Computed values

DFT (r2SCAN) gives Al6 Sn5 (R-3c) a frequency of the lowest Γ-point optical mode (negative values denote imaginary frequencies) of 34.95 cm⁻¹. hybrid DFT (HSE06) predicts that In2 Pd1 (R-3m) has a frequency of the lowest Γ-point optical mode (negative values denote imaginary frequencies) of 66.62 cm⁻¹. DFT (PBEsol) predicts that Au1 Cu1 Si2 Y1 (I-4m2) has a frequency of the lowest Γ-point optical mode (negative values denote imaginary frequencies) of 94.24 cm⁻¹, a phonon contribution to the basal-plane electrical resistivity at 300 K of 11.83 μΩ-cm, a phonon-induced electrical resistivity in the c direction at 300 K of 13.54 μΩ-cm, an electron-phonon interaction constant lambda of 0.210 and a conduction-electron mean free path at 300 K of 16.51 nm. DFT (PBEsol) predicts that Cu2HgSiS4 (I-42m) has a frequency of the lowest Γ-point optical mode (negative values denote imaginary frequencies) of 44.42 cm⁻¹, a mean phonon thermal conductivity κph at a temperature of 300 K of 2.162 W/(m K), an in-plane (⊥ c) lattice thermal conductivity at 300 K of 2.482 W/(m K) and a directionally averaged lattice thermal conductivity at 300 K without isotope scattering of 2.173 W/(m K).